Computed values

Au1 Pd4 Pt1 (space group #123) by DFT-r2SCAN => elastic stiffness C11 282 GPa, elastic stiffness C12 124 GPa, elastic stiffness C13 169 GPa, elastic stiffness C33 226 GPa, elastic stiffness C44 73.6 GPa, elastic stiffness C66 35.5 GPa
Hf4AuGaC2 (space group P-6m2) by DFT-r2SCAN => R(450 nm) 39 %, R(550 nm) 46 %, R(633 nm) 45 %, R(650 nm) 46 %
Fe1 Ir5 (space group #10) by DFT-r2SCAN => elastic stiffness C44 173 GPa, elastic stiffness C55 153 GPa, elastic stiffness C66 212 GPa, elastic stiffness C15 -39.3 GPa, elastic stiffness C25 39.3 GPa, elastic stiffness C35 -9.7 GPa
Ce2 Cs3 S6 Sc1 (space group #12) by r²SCAN+rVV10 => effective mass of electrons along the crystallographic b axis 0.63 m_e, electron effective mass at 6° from the normal to the bc plane 0.65 m_e, electron effective mass at 6° from the c axis 0.73 m_e
TlTeS3 (space group C2/m) by r²SCAN+rVV10 => m*<sub>DOS</sub> (electrons) 0.77 m_e, CB effective density of states at 300 K 1.7e+19 cm^-3, energy of the next conduction band above the lowest one 0.20 eV, hole effective mass m<sub>p</sub>* 0.43 m_e, m*<sub>DOS</sub>,h 0.52 m_e, effective density of states in the valence band at 300 K 9.3e+18 cm^-3
Rb2CaCeS4 (space group P2/m) by DFT-HSE06 => calculated bandgap energy 2.12 eV
Li2PbSnI6 (space group R3) by r²SCAN+rVV10 => calculated bandgap energy 2.44 eV
Ba2 P2 Pt1 (space group #12) by r²SCAN+rVV10 => Im ε<sub>inter</sub> at ħω = 3 eV 7.8, Im ε<sub>inter</sub> at ħω = 5 eV 6.2
Au2 Ga2 Mg2 Sr1 (space group #166) by DFT-r2SCAN => d<sub>NN</sub>(Au–Ga) 2.59 angstrom, d<sub>NN</sub>(Mg–Au) 2.82 angstrom, d<sub>NN</sub>(Sr–Ga) 3.40 angstrom
C<sub>8</sub>H<sub>8</sub>OS (space group #14) by r²SCAN+rVV10 => V/N 9.6 Å³/atom
2H delafossite CuCrO<sub>2</sub> by DFT-HSE06 => calculated bandgap energy 3.36 eV; vs experiment: CuCrO2 (R-3m): band gap = 3.2 eV
Ir1 Nb2 Ni2 (space group #127) by DFT-r2SCAN => Drude plasma energy ħΩ_p 3.47 eV, Fermi-surface rms average of v<sub>F</sub> 4.20 ×10⁵ m/s, λ × ρ<sub>0</sub> 17.7 ×10⁻¹⁶ Ω m², minimum plasma frequency 2.96 eV, maximum Drude plasma frequency 4.30 eV, ρλ product along the best axis 11.2 ×10⁻¹⁶ Ω m²
K2PbCr2O8 (space group R-3m) by DFT-r2SCAN => m*<sub>DOS</sub> (electrons) 6.0 m_e, CB effective density of states at 300 K 3.7e+20 cm^-3, energy of the next conduction band above the lowest one 0.00 eV, hole effective mass m<sub>p</sub>* 5.9 m_e, m*<sub>DOS</sub>,h 15 m_e, effective density of states in the valence band at 300 K 1.4e+21 cm^-3
As2 Bi1 Pd4 (space group #136) by DFT-r2SCAN => average Bader volume of Pd 17.6 Å³, average Bader volume of Bi 22.3 Å³, average Bader volume of As 16.1 Å³
Fr1 Pt2 Se3 (space group #166) by r²SCAN+rVV10 shifted to the HSE06 gap => ordinary refractive index at 589 nm 4.31, refractive index n<sub>c</sub> at 589 nm 2.75
Mg4 Mn1 N8 Nb3 (space group #166) by DFT-r2SCAN => magnetization 0.30 T, degree of spin polarisation at the Fermi energy 37 %
Ge2 Ir1 La6 (space group #189) by DFT-r2SCAN => DOS(E<sub>F</sub>) (with SOC) 1.21 per eV per atom
Co2 Mg1 Mn4 O12 (space group #5) by DFT-HSE06 => calculated minimum vertical gap between the valence and conduction bands 3.43 eV
Br6 Tl3 V1 (space group #14) by r²SCAN+U+rVV10 => d<sub>NN</sub>(V–Br) 2.55 angstrom, d<sub>NN</sub>(Tl–Br) 3.19 angstrom
PbIBr (space group Pnma) by r²SCAN+rVV10 shifted to the HSE06 gap => zero-frequency electronic refractive index 2.53, high-frequency dielectric constant ε<sub>∞</sub> 6.42, refractive index n (λ = 589 nm) 2.73, Δn(λ → ∞) 0.129, optical anisotropy Δn (589 nm) 0.173, Abbe number V<sub>d</sub> 10
Ca1 Ge12 Pt4 (space group #204) by DFT-r2SCAN => compression modulus 113 GPa
Ag1 F6 Fe1 Zn1 (space group #163) by r²SCAN+U => basal-plane hole effective mass 11 m_e, effective mass of holes in the c direction 6.6 m_e
GdSc(BO3)2 (space group R-3) by DFT-r2SCAN => magnetization 0.73 T
Ag1 Ga1 Mg1 (space group #187) by DFT-r2SCAN => absorption cross section per unit volume of a small sphere in water from 400 to 700 nm 8.5 μm²/μm³, absorption cross section per unit volume of a small sphere in water from 700 to 1350 nm 4.4 μm²/μm³